Compound  Symmetry  Case  Functional  Result  observed
TlSr2OsMo2O12  C2/c  -  HSE06  theoretical band gap 0.8 eV  -
LuAlO3  P63cm  (10-10) surface  r²SCAN  specific surface energy 1.2 J/m^2  -
orthorhombic calcium metatantalate  Pnma  carriers: electrons  HSE06 with spin-orbit coupling where it matters, at 300 K  electron density-of-states effective mass (HSE06) 2.02 mₑ  -
brownmillerite-type Sr2FeScO5  -  -  r²SCAN+U  net magnetic moment μ 0.0 μB/atom  -
ScRhTe  P63mc  -  r²SCAN  V/N 20 Å3/atom  -
cubic Rh2FeGa (331)  Fm-3m  -  r²SCAN  workfunction 4.4 eV  -
monoclinic Nb11Pd9Te4  C2/m  -  r²SCAN  net magnetic moment μ 0.0 μB/atom  -
tetragonal MgBeS2  I-42d  -  r²SCAN+rVV10  V/N 18 Å3/atom  -
tetragonal Ni20Sn3B6N  I4mm  non-spin-polarized  r²SCAN  V/N 10 Å3/atom  -
W2Ir2C  P63/mmc  (0001) surface  r²SCAN  workfunction 4.5 eV  -
BaLu2S4  Pnma  -  r²SCAN+rVV10  theoretical density 5.98 g/cm³; energy above the convex hull of competing phases -90 meV atom⁻¹; E_coh 5.82 eV/atom  density 5.99 g/cm³ (CaFe2O4 type, X-ray density)
trigonal CoGaS3  P-3m1  -  r²SCAN+rVV10  bulk modulus B 51 GPa  -